Simulation summary

Crystal  Space group  System  Method  Remark  Result
KLuO$_{2}$  #194  10 GPa  PET-OMat-S (machine-learned potential)  -  V/N 14 Å³ per atom
LaNi2Ga  P63/mmc  -  HSE06  -  V/N 18 Å³ per atom
Co$_{3}$Ge$_{2}$Se$_{2}$  #166  -  MACE-MPA-0 (machine-learned potential)  -  heat of formation -0.1 eV/atom
AgHgInTe$_{3}$  #9  -  HSE06  doubtful: it includes the strain energy of another functional's geometry  total energy with respect to the Cm configuration with 71% unlike-atom pairs -1.759 meV/atom
YGe  #194  B4-type starting model  HSE06  doubtful: it includes the strain energy of another functional's geometry  total energy with respect to the Cmcm structure 660.1 meV/atom
LaY$_{2}$O$_{4}$I  #123  -  BEEF-vdW  -  elastic modulus C$_{33}$ 70.76 GPa; elastic modulus C$_{44}$ 0.50 GPa; Poisson's ratio from the Hill-averaged bulk and shear moduli 0.363
Mn$_{2}$CoIn  #216  (001)-plane biaxial strain: +1.2%  PET-OMat-S (machine-learned potential)  -  total energy per atom referenced to zero strain 0.354 meV/atom; average in-plane stress (tensile positive) 0.485 GPa
ordered Mg$_{0.8}$Zn$_{0.2}$Se  #160  -  PBEsol  -  heat of formation -1.1 eV/atom
Ba$_{3}$ZnO$_{4}$  #167  -  PBEsol  -  elastic modulus C$_{33}$ 105.6 GPa; elastic modulus C$_{44}$ 32.36 GPa; Poisson's ratio from the Hill-averaged bulk and shear moduli 0.311; longitudinal sound speed in the polycrystalline material 4.490 km/s; polycrystalline shear wave velocity 2.353 km/s; elastic Debye temperature θ$_{D}$ 298.6 K
YCoNi$_{3}$Sn$_{6}$  #8  (001)-plane biaxial strain: -2%  PBEsol  -  V/N 19 Å³ per atom
SrCu$_{3}$InS$_{4}$  #40  -  r2SCAN  -  average electron effective mass 0.24 m_0
C$_{6}$H$_{10}$N$_{4}$O  #2  1 GPa  HSE06+D3  -  theoretical energy band gap 5.1 eV
Zr$_{2}$TiCo$_{3}$Cu$_{6}$  #69  (001)-plane biaxial strain: +1.6%  r2SCAN  -  unit-cell edge length a 5.096 Å; unit-cell parameter b 8.352 Å; cell length c 14.84 Å; ρ 8.290 g cm⁻³; mean nearest-neighbor separation 2.433 Å; minimum first-shell distance around Ti 2.375 Å
9R-barium germanate  -  -  rigid-ion Morse (force field)  -  V/N 13 Å³ per atom
Sn$_{5}$Cd$_{2}$Se$_{3}$Te$_{4}$  #44  at the lattice parameters of Sn$_{5}$Zn$_{2}$Se$_{3}$Te$_{4}$  r2SCAN  -  electronic density of states near the Fermi level (within about 0.4 eV) 0.153 states/eV per atom
Hf3SnO2  C2/m  -  r2SCAN  -  electronic density of states near the Fermi level (within about 0.4 eV) 0.353 states/eV per atom
Au$_{4}$AgSn  #12  -  MS1  -  electronic density of states near the Fermi level (within about 0.2 eV) 0.245 states/eV per atom
Mg$_{5}$Ir$_{6}$Al  #71  -  MACE-MPA-0 (machine-learned potential)  -  heat of formation -0.4 eV/atom
CaRuSi$_{3}$  #65  -  PET-OMat-S (machine-learned potential)  -  K$_{0}$ 94 GPa
FeRu$_{3}$  #25  -  PBEsol  -  electronic density of states near the Fermi level (within about 0.2 eV) 0.924 states/eV per atom; average v$_{F}$ 4.304 10⁵ m/s; isotropic shear modulus μ (Hill approximation) 198.0 GPa; E$_{Hill}$ 497.0 GPa; Poisson's ratio from the Hill-averaged bulk and shear moduli 0.255; longitudinal sound speed in the polycrystalline material 7.124 km/s
PdCo2Pt5Ni2  P2/m  -  HSE06  -  V/N 14 Å³ per atom
CrHfF$_{6}$  #139  -  HSE06  -  maximum local spin moment 3.121 Bohr magnetons
TiV$_{4}$Mo  #216  -  PBEsol  -  V/N 14 Å³ per atom
PuGa3  Pm-3m  -  PET-OMat-S (machine-learned potential)  -  isotropic shear modulus μ (Hill approximation) 39.99 GPa; E$_{Hill}$ 99.31 GPa; highest Γ-point phonon frequency of the simulation cell 170.0 cm⁻¹; Poisson's ratio from the Hill-averaged bulk and shear moduli 0.241; longitudinal sound speed in the polycrystalline material 3.497 km/s; polycrystalline shear wave velocity 2.041 km/s